Calculated properties

| Formula | Space group | Functional | Remark | Result |
|---|---|---|---|---|
| Mg2IrH7 | Fm-3m, cubic | PBE | - | total magnetic moment per atom 0.00 μ_B/atom |
| Na3CuF5 | C2/c, monoclinic | r2SCAN | the magnetic order is undecided | highest magnetic moment on any atom 0.74 Bohr magnetons; saturation magnetization 0.10 T; min(E_non-FM) − E_FM 0.0 meV per magnetic atom |